DFT results

| Compound | Symmetry | Case | Method | Remark | Formation energy [eV atom⁻¹] |
|---|---|---|---|---|---|
| TaFe₆Al | P4/mmm | - | PET-OMat-S (machine-learned potential) | - | -0.11 |
| K₂ZrTaO₆ | Fm3̄m | - | RPA@r2SCAN | - | -2.75 |
| MgZrF₆ (magnesium hexafluorozirconate) | P4/mmm | - | r²SCAN | - | -3.68 |
| FePS₄ | C2/m | - | r2SCAN+rVV10 | - | -0.41 |
| ScBi₃Sb₂Te₉ | P3m1 | - | rev-vdW-DF2 | - | -0.35 |
| MgTi₃Fe₈ | R3m | - | MACE-MPA-0 (machine-learned potential) | - | -0.21 |
| Ba₂SO | Cc | - | DFT-LDA | doubtful: it includes the strain energy of another functional's geometry | -2.51 |
| PtAu₄Cu₃ | Pmmm | - | HSE | - | -0.08 |
| NaLuRhSb | P4̄2m | - | mBEEF | doubtful: it includes the strain energy of another functional's geometry | -0.48 |
| ZrMnPd₆ | P4/mmm | - | r²SCAN | - | -0.63 |
| Mg₃V₂S₈ | R3̄m | - | HSE | - | -0.84 |
| Ti₆IrNi | Pm3̄ | - | r²SCAN | - | -0.39 |
| MgCu2SiS2TeSe | Cm | Cm order with 50% unlike pairs | GGA-PBEsol | - | -0.44 |
| NaO₂I | C2/c | - | MACE-MPA-0 (machine-learned potential) | - | -0.93 |
| Cd₂MgZn₃S₆ | Pm | - | r²SCAN | - | -1.00 |
| ordered AlTe₀.₅Se₀.₅ | P6̄m2 | - | PET-OMat-S+D3(BJ) (machine-learned potential) | - | -0.44 |